Calculated properties

formula; case; functional; remark; d(N_ads–Si_surf), shortest [Å]; d(H_ads–N_surf), shortest [Å]; d(O_ads–H_surf), shortest [Å]; net QTAIM (Bader) charge of the adsorbed species [e]
a-Si3N4 slab terminated by NH2 (4.3 nm⁻²) and NH (4.3 nm⁻²); (3-aminopropyl)triethoxysilane adsorbed, surface cell area 1.16 nm²; r2SCAN+rVV10; "crowded by its periodic images; one patch of a glass that a learned potential made; the slab has a lower form"; 2.04; 1.91; 2.04; -0.02